orthorhombic magnesium orthogermanate (space group Imma, #74) by evGW0@r²SCAN -> calculated direct band gap 6.394 eV; vs lab value: Mg2GeO4 (spinel, Fd-3m): optical gap = 5.1 eV (film, spectroscopic ellipsometry)
orthorhombic B2NP (space group Pmma, #51) by SCAN -> calculated direct band gap 0.920 eV